Calculated properties

F₆InNb(110) (Fm3̄m) (terminated by 2 F, with InNbF₂ beneath, from the bulk band edges) was studied in HSE06, where its EA equals 3.91 eV. Within r2SCAN+rVV10 with HSE06 band edges, the point defect Zr_Sc in P₃ScSr₃ (P2₁/c) is found to have a transition level ε(+1/0) measured from the VBM of 1.65 eV and a transition level ε(+1/0) measured down from the CBM of 0.70 eV.